Within HSE06, a sheet of MnI2 (remark: not the ground state) is found to have a valence band maximum below the vacuum level of 6.25 eV.
Within CHGNet 0.3.0 (machine-learned potential), hexagonal close-packed Zr (remark: without LO-TO splitting) is found to have a highest optical phonon frequency at Γ of 117 cm^-1.